Simulation summary

crystal, symmetry, functional, remark, result
Li4(N3)Cl3, C2/m, r2SCAN meta-GGA, -, magnetic moment 0.00 μB/atom
Na3Cr4O8, "R3m, #160", r2SCAN meta-GGA, the magnetic order is undecided, magnetic moment 0.33 μB/atom
BaIr2In9, "P6/mmm, #191", r2SCAN meta-GGA, -, bulk modulus 69 GPa
PtTeBr, "P42/mmc, #131", r2SCAN+rVV10, -, volume 26.9 Å³/atom